At the PBEsol ΔSCF on r²SCAN geometries level, the Be_B–v_N complex in h-BN (at the measured lattice, charge -2, atom: Be with 2 N at 1.60 Å and 2 B at 2.10 Å, part of the defect) (remark: such values missed their lab check, which had only other elements) shows a Be 1s core-level binding energy shift relative to substitutional Be on the B site in charge state -1 of 0.17 eV.
At the PBEsol ΔSCF on r²SCAN geometries level, Be on C's site next to Mg on C's site in C in Fd-3m (charge -2, atom: Be with 6 C at 1.61 to 1.95 Å and 1 Mg at 1.92 Å, part of the defect) (remark: such values missed their lab check, which had only other elements; one k-point can split like atoms by about 0.3 eV) shows a Be 1s core-level binding energy shift relative to substitutional Be on the C site in charge state -2 of 4.10 eV.
At the HSE06 ΔSCF on r²SCAN geometries level, the Be_Ga–Hf_Ga complex in monoclinic Ga₂O₃ (charge 0, on the Ga site with 6 O at 1.94 to 2.08 Å and the Ga site with 4 O at 1.84 to 1.87 Å, atom: Be with 4 O at 1.63 to 1.74 Å, part of the defect) (remark: such values missed their lab check, which had only other elements) shows a Be 1s core-level binding energy shift relative to substitutional Be on the Ga site in charge state -1 of 0.47 eV.